Simulation summary

We ran rev-vdW-DF2 on cyclo[CH₂CH₂CH₂CH₂CH₂] on Si/Ti-terminated (131)-oriented TiSi₂ (C54 structure type, axes chosen so that a < b < c) and found that its shortest bond from adsorbate C to surface Ti is 2.64 Å, its shortest bond from adsorbate H to surface Ti is 2.03 Å and its longest C-C bond length within the adsorbate is 1.55 Å.